* InAl3As4 (space group P-43m, cubic), erbium substitutional on indium, ordered phase of the alloy: DD-RSH-CAM distance from the Er atom to its nearest neighbour, As (charge 0) 2.72 Å, displacement of the Er atom from the lattice site (charge 0) 0.02 Å